Calculated properties

Compound & System & Functional & Density of states N(E) averaged over approximately E$_F$ ± 0.2 eV [states/eV per atom] \\
\hline
BaPt$_2$Zn$_4$ & thin (100)-oriented layer, ~8 Å thick, indexed on the ordered crystal's axes & r²SCAN & 0.336 \\